Calculated properties

Crystal, Space group, Theory, Volume [Å3/atom]
MgCdSSe, Pm, DFT-r2SCAN, 25.7